formula	system	theory	d(Ge-Si) of the new bond, product [Å]	d(H-Si) of the new bond, product [Å]
2×2 adatom structure of clean Si(111)	reaction GeH3C4H9(g) → GeH2C4H9* + H* (dissociative adsorption; GeH2C4H9 goes to the Si adatom and H to the Si rest atom) at an adatom and the nearest rest atom (bare Si and bare Si), surface cell area 1.54 nm²	r²SCAN+rVV10	2.39	1.50